Calculated properties

Within GGA-PBE, ε-Ag₃Sn(100) in Pmmn, orthorhombic (7.2 Å film) (remark: doubtful: it includes the strain energy of another functional's geometry) is found to have a specific surface energy of 0.52 J/m2. Bi-I(11-20) (13.6 Å film) was studied in PET-OMat-S (machine-learned potential), where its specific surface energy equals 0.38 J/m2. As measured, Bi (phase not stated) has a mean surface energy of 0.55 J/m² (523 K, approximate value). CuPt-ordered InAlP₂(11-20) in R3m, rhombohedral (4.1 Å film) was studied in LAK (remark: doubtful: it includes the strain energy of another functional's geometry), where its specific surface energy equals 0.67 J/m2. Sn₂GeSeTe₂(11-20) in P3m1, trigonal (6.4 Å film) was studied in WC (remark: doubtful: it includes the strain energy of another functional's geometry), where its specific surface energy equals 0.48 J/m2. Within Vashishta (force field), zinc blende InP(110) (10.4 Å film) is found to have a specific surface energy of 0.60 J/m2. Experimentally, it has a surface energy of 0.86 J/m² ((110) face, fracture surface energy). GaAl₂As₃(100) in I-4m2, tetragonal (6.0 Å film) was studied in GGA-PBEsol, where its specific surface energy equals 0.82 J/m2. Within GGA-PBEsol, the (100) surface of TiNbO4 in I-4m2 (5.9 Å film) is found to have a specific surface energy of 0.80 J/m2. Within GGA-PBE, face-centered cubic Rh(111) (11.1 Å film) is found to have a specific surface energy of 2.02 J/m2. SrMgO₂(001) in Pnma, orthorhombic (5.7 Å film) was studied in GGA-PBE, where its specific surface energy equals 0.91 J/m2. Fe₅CoNi₂(010) in Cmm2, orthorhombic (9.6 Å film) was studied in r²SCAN (remark: doubtful: it includes the strain energy of another functional's geometry), where its specific surface energy equals 2.38 J/m2. Within GGA-PBEsol, Ni₂GeSi(110) in Pmm2, orthorhombic (6.8 Å film) is found to have a specific surface energy of 1.03 J/m2. Within GGA-PBE, the (110) surface of Ni3Al4 in C2/m (10.8 Å film) (remark: doubtful: it includes the strain energy of another functional's geometry) is found to have a specific surface energy of 1.52 J/m2. MgS₂(11-20) in R-3m, rhombohedral (10.0 Å film) was studied in r2SCAN+D4 (remark: doubtful: it includes the strain energy of another functional's geometry), where its specific surface energy equals 0.78 J/m2. Li₂PdIn(110) in F-43m, cubic (6.7 Å film) was studied in CHGNet 0.3.0 (machine-learned potential), where its specific surface energy equals 0.41 J/m2. Within PET-MAD-S 1.6 (machine-learned potential), the (001) surface of clinopyroxene MgGeO3 in C2/c (5.1 Å film) is found to have a specific surface energy of 1.29 J/m2. A (11-20) slab of moncheite (PtTe₂) (10.1 Å film) was studied in GGA-PBE, where its specific surface energy equals 0.70 J/m2. TaSi₂(001) in Fddd, orthorhombic (6.5 Å film) was studied in GGA-PBEsol, where its specific surface energy equals 2.52 J/m2. Within GGA-PBEsol, MoSn₂(0001) in P6₂22, hexagonal (12.3 Å film) (remark: doubtful: it includes the strain energy of another functional's geometry) is found to have a specific surface energy of 1.23 J/m2. Within WC, TiSi(010) in Cmmm, orthorhombic (4.2 Å film) (remark: doubtful: it includes the strain energy of another functional's geometry) is found to have a specific surface energy of 1.23 J/m2. ScTaRu₂(110) in Fm-3m, cubic (8.9 Å film) was studied in GGA-PBEsol, where its specific surface energy equals 2.56 J/m2. Within MACE-MPA-0 (machine-learned potential), GaAl₂(001) in C2/c, monoclinic (11.5 Å film) is found to have a specific surface energy of 0.63 J/m2. Within r²SCAN, SrAlGe(11-20) in P-6m2, hexagonal (8.6 Å film) is found to have a specific surface energy of 0.88 J/m2. Within GGA-PBEsol, CdZnS₂(11-20) in R3m, rhombohedral (7.9 Å film) is found to have a specific surface energy of 0.40 J/m2. Within PET-MAD-S 1.6+D3(BJ) (machine-learned potential), Cd₂ZnS₃(100) in I-4m2, tetragonal (4.1 Å film) is found to have a specific surface energy of 0.52 J/m2. Within DFT-LDA, the (001) surface of Te in Pm-3m (16.0 Å film) (remark: doubtful: it includes the strain energy of another functional's geometry) is found to have a specific surface energy of 0.30 J/m2. Within GGA-PBEsol, LiScO₂(001) in P4₁2₁2, tetragonal (8.2 Å film) is found to have a specific surface energy of 1.26 J/m2. Within PET-OMat-S (machine-learned potential), hexagonal close-packed Ir(10-10) (11.9 Å film) is found to have a specific surface energy of 2.20 J/m2. Within PET-OMat-S (machine-learned potential), the (010) surface of PdSe2 in Pa-3 (12.5 Å film) is found to have a specific surface energy of 0.19 J/m2. BaMn₂As₂(101) in I4/mmm, tetragonal (7.5 Å film) was studied in PET-OMat-S (machine-learned potential) (remark: not the ground state), where its specific surface energy equals 0.79 J/m2. MnSb(11-20) in P6₃/mmc, hexagonal (6.0 Å film) was studied in GGA-PBE (remark: doubtful: it includes the strain energy of another functional's geometry), where its specific surface energy equals 0.92 J/m2. Within PET-OMat-S (machine-learned potential), Al₂AsBi(11-20) in R3m, rhombohedral (6.4 Å film) is found to have a specific surface energy of 0.44 J/m2. Within EAM (force field), dhcp Ag(10-10) (9.9 Å film) is found to have a specific surface energy of 0.66 J/m2. When Ag (Fm-3m) is measured, the mean surface energy is 1.14 J/m² (crystal-vapour).